Formula; Space group; Functional; Result
Bi₂In₂Te₅; P3̄m1; r²SCAN+rVV10; "real permittivity ε′ at 633 nm 0.47; ε″(633 nm) 30"
TiFe2Zn; P4/mmm; DFT (r2SCAN); "Bader volume averaged over Ti sites 9.9 Å³; Bader volume averaged over Fe sites 14.1 Å³; Bader volume averaged over Zn sites 13.8 Å³"